With rev-vdW-DF2//r²SCAN+rVV10, we obtain for the etch reaction CuCl(s) + 2 NH3(g) → CuCl(NH3)2(g) of bulk CuCl (F-43m) (remark: only r2SCAN+rVV10 has a lab check's verdict) an overall reaction energy per atom removed of 0.13 eV.
With HSE06 hybrid DFT, we obtain for Mo on Ga's site in beta-Ga2O3 (C2/m) (on the Ga site with 4 O neighbours at a mean 1.84 Å, net spin 0 μB at charge +3 and 1 μB at charge +2, in a metastable form at charge +2) (remark: such values missed their lab check) an emission width at 0 K (electron capture at charge +3) of 0.51 eV.
With PW6B95-D3(BJ)//ωB97X-D3(BJ), we obtain for the reaction of Cu(iPr-amd) with O in the gas phase to form Cu(CH3CH(CH2)NC(CH3)NCH(CH3)CH3) + OH (iPr-amd: N,N'-diisopropylacetamidinate) (remark: the same calculation in ωB97M-V missed its lab check on activation energies; the saddle lies below the separated products) an activation enthalpy at 298 K (from separated reactants, triplet path) of -200.1 kJ/mol.
With r2SCAN meta-GGA, we obtain for solute Pd atoms in tantalum disilicide (P6_222) (rich limits set by the pure elements or spontaneous vacancies, ignoring other compounds) (remark: not checked against measurements) an equilibrium activation energy of diffusion as an interstitial, from its most stable site (Ta-rich) of 4.54 eV and an equilibrium activation energy of diffusion as an interstitial, from its most stable site (Si-rich) of 3.85 eV.
With HSE06 hybrid DFT, we obtain for the Zr-La pair (Zr_Al–La_Al) in α-alumina (charge +2, spin 1/2, about C1 symmetry, nucleus: Al with 6 O at 1.77 to 2.24 Å, 2.24 Å from the atom with the most spin) (remark: the isotropic part lacks core polarization) a principal ²⁷Al hyperfine value (smallest in size) of -19.2 MHz, a principal ²⁷Al hyperfine value (middle in size) of -19.9 MHz and a principal ²⁷Al hyperfine value (largest in size) of -20.6 MHz.
Calculations on intermediate IM2 in the Sn-O bond-breaking reaction of HF2⁻(aq) with the SnO2 model cluster Sn(OH)2F-OSn(OH)3 (3 further explicit waters, etchant at 1 mol/L, a path on which the metal first binds the new group; at this point: with the bond whole and a new group other than water on the metal) with ωB97M-V/SMD//B3LYP-D4 yield a Sn-O Wiberg bond order (bond to the leaving group) of 0.40, an intrinsic atomic orbital charge on the central Sn of 2.06 e and an intrinsic atomic orbital charge on the leaving O of -0.86 e.
Calculations on a Cd vacancy in cadmium telluride (net spin 1 μB at charge -1 and 0 μB at charge -2) with r²SCAN + one-dimensional multiphonon theory with HSE06 coupling (remark: one charge is never the lowest (negative U); from an extrapolated curve; such values missed their lab check badly, and real capture can be far faster) yield a direct multiphonon capture cross-section at 300 K (hole capture at charge -2) of 2e-16 cm².
With LAK with a full core hole on r²SCAN geometries, we obtain for an O atom (neighbours Ga at 1.91 Å (which has 4 O), Zn at 1.96 Å (4 O), Zn at 2.04 Å (4 O), Zn at 2.07 Å (4 O); 2.21 Å from the defect) at an O vacancy (charge +2; the missing O was bonded to 2 Ga and 2 Zn; nearest metals Ga at 2.1 Å, Zn at 2.2 Å, Zn at 2.4 Å, Ga at 2.4 Å and Zn at 3.2 Å) in a-In–Ga–Zn–O with cation ratio In:Ga:Zn = 2:1:3 (1 eV broadening, energy scale calibrated to ZnO's measured peak) (remark: such values missed their lab check; a learned potential made the glass) an onset of the O K-edge absorption (where the cross-section reaches 0.25 Mb) of 531.85 eV, a centroid of the O K-edge absorption (over 528 to 548 eV) of 538.92 eV, a peak energy of the O K-edge absorption (1st of 3 peaks) of 533.4 eV, a peak energy of the O K-edge absorption (2nd of 3 peaks) of 537.4 eV and a peak energy of the O K-edge absorption (3rd of 3 peaks) of 544.3 eV.